HSE06 predicts that V_O in amorphous In-Ga-Zn-O (In:Ga:Zn = 3:1:2 at. ratio) (remark: a learned potential made the glass; not checked against measurements; the RPA puts such levels lower in energy; leaves out sites that trap nothing; some of its traps are shallow in r2SCAN, and may ionise in a larger cell) has a standard deviation over sites of the Fermi level at which charge states +2 and 0 have equal formation energy of 0.30 eV, a std. dev. of ε(+2/0) across sites, each charge state taken after any hop to lower energy of 0.32 eV and a σ of the (+2/0) transition level over sites, same site for both charge states of 0.35 eV.
HISS gives low-density amorphous InGaZnO4 (mass density 5.24 g/cm³) containing an H_i defect (remark: a learned potential made the glass; not checked against measurements) a width (standard deviation) of the distribution of (+1/-1) transition levels over sites (charge -1 limited to the hydride form) of 0.21 eV.
r²SCAN gives amorphous indium gallium zinc oxide (In:Ga:Zn = 2:1:1 in atomic ratio) with interstitial hydrogen (remark: a learned potential made the glass; not checked against measurements; the RPA puts such levels lower in energy) a width (standard deviation) of the distribution of (+1/-1) transition levels over sites (charge -1 limited to the hydride form) of 0.16 eV.
r²SCAN predicts that V_O in amorphous In-Ga-Zn-O (In:Ga:Zn = 1:3:6 at. ratio) (remark: a learned potential made the glass; not checked against measurements; the RPA puts such levels lower in energy; some of its traps are shallow in r2SCAN, and may ionise in a larger cell) has a standard deviation over sites of the Fermi level at which charge states +2 and 0 have equal formation energy of 0.30 eV, a std. dev. of ε(+2/0) across sites, each charge state taken after any hop to lower energy of 0.29 eV and a σ of the (+2/0) transition level over sites, same site for both charge states of 0.28 eV.
HSE06 gives one Cl atom replacing one O atom in amorphous In-Ga-Zn oxide (In:Ga:Zn atomic ratio 1:1:2) (remark: a learned potential made the glass; not checked against measurements; some of its traps are shallow in r2SCAN, and may ionise in a larger cell) a standard deviation over sites of the Fermi level at which charge states +1 and -1 have equal formation energy of 0.45 eV.
DD-PBE0 predicts that the F_O defect in a-Ga-Zn-O (Ga/Zn = 1/5) (remark: a learned potential made the glass; not checked against measurements; some of its traps are shallow in r2SCAN, and may ionise in a larger cell) has a standard deviation over sites of the Fermi level at which charge states +1 and -1 have equal formation energy of 0.26 eV.
r²SCAN predicts that interstitial H in non-crystalline In-Zn oxide of metal ratio In:Zn = 1:2 (remark: a learned potential made the glass; not checked against measurements; the RPA puts such levels lower in energy; some of its traps are shallow in r2SCAN, and may ionise in a larger cell) has a standard deviation over sites of the Fermi level at which charge states +1 and -1 have equal formation energy of 0.20 eV, a std. dev. of ε(+1/-1) across sites, each charge state taken after any hop to lower energy of 0.20 eV and a width (standard deviation) of the distribution of (+1/-1) transition levels over sites (charge -1 limited to the hydride form) of 0.19 eV.
DD-PBE0 predicts that N on O's site in amorphous In-Ga oxide (In:Ga = 3:1) (remark: a learned potential made the glass; not checked against measurements, and a related check on crystals missed; a single hole may be bound too weakly) has a standard deviation over sites of the Fermi level at which charge states +1 and 0 have equal formation energy of 0.31 eV, a standard deviation over sites of the Fermi level at which charge states 0 and -1 have equal formation energy of 0.40 eV, a σ[ε(+1/0) − EV] over sites of 0.32 eV and a σ[ε(0/-1) − EV] over sites of 0.42 eV.
HISS gives the V_O-2H complex in a-InGaZnO with In:Ga:Zn = 1:2:1 (remark: a learned potential made the glass; not checked against measurements) a standard deviation over sites of the Fermi level at which charge states +2 and 0 have equal formation energy of 0.19 eV and a std. dev. of ε(+2/0) across sites, each charge state taken after any hop to lower energy of 0.24 eV.
HSE06 (relaxed in HSE06) gives the F_O defect in a-In-Ga-O (In/Ga = 1/2) (remark: a learned potential made the glass; not checked against measurements; some sites trap no further electrons; some of its traps are shallow in r2SCAN, and may ionise in a larger cell) a standard deviation over sites of the Fermi level at which charge states +1 and -1 have equal formation energy of 0.32 eV.
HSE06 gives the N_O defect in a-In-Ga-O (In/Ga = 2/1) (remark: a learned potential made the glass; not checked against measurements, and a related check on crystals missed) a standard deviation over sites of the Fermi level at which charge states +1 and -1 have equal formation energy of 0.27 eV and a σ[ε(+1/-1) − EV] over sites of 0.24 eV.
HSE06 predicts that V_O in amorphous In-Ga-Zn-O (In:Ga:Zn = 2:3:1 at. ratio) (remark: a learned potential made the glass; not checked against measurements; the RPA puts such levels lower in energy; some of its traps are shallow in r2SCAN, and may ionise in a larger cell) has a standard deviation over sites of the Fermi level at which charge states +2 and 0 have equal formation energy of 0.40 eV, a std. dev. of ε(+2/0) across sites, each charge state taken after any hop to lower energy of 0.33 eV and a σ of the (+2/0) transition level over sites, same site for both charge states of 0.36 eV.
r²SCAN predicts that interstitial O in amorphous In-Ga-Zn oxide (In:Ga:Zn = 2:1:3) (remark: a learned potential made the glass; not checked against measurements, and a related check on crystals missed) has a standard deviation over sites of the Fermi level at which charge states 0 and -2 have equal formation energy of 0.30 eV and a σ[ε(0/-2) − EV] over sites of 0.27 eV.
DD-PBE0 gives amorphous indium gallium zinc oxide (In:Ga:Zn = 3:1:1 in atomic ratio) with interstitial hydrogen (remark: a learned potential made the glass; not checked against measurements; some of its traps are shallow in r2SCAN, and may ionise in a larger cell) a standard deviation over sites of the Fermi level at which charge states +1 and -1 have equal formation energy of 0.20 eV and a std. dev. of ε(+1/-1) across sites, each charge state taken after any hop to lower energy of 0.21 eV.
DD-PBE0 gives interstitial H in amorphous In-Ga-Zn oxide (In:Ga:Zn = 2:2:1) (remark: a learned potential made the glass; not checked against measurements) a width (standard deviation) of the distribution of (+1/-1) transition levels over sites (charge -1 limited to the hydride form) of 0.24 eV.
DD-PBE0 predicts that amorphous indium gallium zinc oxide (In:Ga:Zn = 1:1:4 in atomic ratio) with interstitial hydrogen (remark: a learned potential made the glass; not checked against measurements) has a width (standard deviation) of the distribution of (+1/-1) transition levels over sites (charge -1 limited to the hydride form) of 0.16 eV.
HISS predicts that an O vacancy with one H inside, in amorphous InZnO (cation ratio In:Zn = 1:5) (remark: a learned potential made the glass; not checked against measurements; leaves out sites that trap nothing; some of its traps are shallow in r2SCAN, and may ionise in a larger cell) has a standard deviation over sites of the Fermi level at which charge states +1 and -1 have equal formation energy of 0.39 eV and a std. dev. of ε(+1/-1) across sites, each charge state taken after any hop to lower energy of 0.40 eV.
HSE06 (relaxed in HSE06) gives one F atom replacing one O atom in amorphous In-Ga-Zn oxide (In:Ga:Zn atomic ratio 1:3:2) (remark: a learned potential made the glass; not checked against measurements; some of its traps are shallow in r2SCAN, and may ionise in a larger cell) a standard deviation over sites of the Fermi level at which charge states +1 and -1 have equal formation energy of 0.16 eV.
HSE06 predicts that V_O in a-In-Ga-O (In:Ga = 1:1) (remark: a learned potential made the glass; not checked against measurements; the RPA puts such levels lower in energy; some of its traps are shallow in r2SCAN, and may ionise in a larger cell) has a standard deviation over sites of the Fermi level at which charge states +2 and 0 have equal formation energy of 0.43 eV, a std. dev. of ε(+2/0) across sites, each charge state taken after any hop to lower energy of 0.40 eV and a σ of the (+2/0) transition level over sites, same site for both charge states of 0.36 eV.
HSE06 gives an O vacancy binding two H atoms in amorphous In-Zn-O (In:Zn = 1:3) (remark: a learned potential made the glass; not checked against measurements; the RPA puts such levels lower in energy) a standard deviation over sites of the Fermi level at which charge states +2 and 0 have equal formation energy of 0.19 eV and a std. dev. of ε(+2/0) across sites, each charge state taken after any hop to lower energy of 0.11 eV.
HSE06 (relaxed in HSE06) gives one N atom replacing one O atom in amorphous In-Ga-Zn oxide (In:Ga:Zn atomic ratio 1:4:1) (remark: a learned potential made the glass; not checked against measurements, and a related check on crystals missed) a standard deviation over sites of the Fermi level at which charge states +1 and -1 have equal formation energy of 0.26 eV, a standard deviation over sites of the Fermi level at which charge states +1 and 0 have equal formation energy of 0.38 eV, a standard deviation over sites of the Fermi level at which charge states 0 and -1 have equal formation energy of 0.41 eV, a σ[ε(+1/-1) − EV] over sites of 0.20 eV, a σ[ε(+1/0) − EV] over sites of 0.35 eV and a σ[ε(0/-1) − EV] over sites of 0.37 eV.
DD-PBE0 predicts that F on O's site in amorphous In-Ga-Zn oxide (In:Ga:Zn = 4:2:3) (remark: a learned potential made the glass; not checked against measurements; some of its traps are shallow in r2SCAN, and may ionise in a larger cell) has a standard deviation over sites of the Fermi level at which charge states +1 and -1 have equal formation energy of 0.20 eV.
HSE06 gives an O vacancy holding two H in amorphous In-Ga-Zn oxide (In:Ga:Zn = 5:1:3) (remark: a learned potential made the glass; not checked against measurements; the RPA puts such levels lower in energy) a standard deviation over sites of the Fermi level at which charge states +2 and 0 have equal formation energy of 0.26 eV and a std. dev. of ε(+2/0) across sites, each charge state taken after any hop to lower energy of 0.18 eV.
HISS predicts that an O vacancy holding one H in amorphous In-Ga-Zn oxide (In:Ga:Zn = 10:1:1) (remark: a learned potential made the glass; not checked against measurements; leaves out sites that trap nothing; some of its traps are shallow in r2SCAN, and may ionise in a larger cell) has a standard deviation over sites of the Fermi level at which charge states +1 and -1 have equal formation energy of 0.37 eV and a std. dev. of ε(+1/-1) across sites, each charge state taken after any hop to lower energy of 0.33 eV.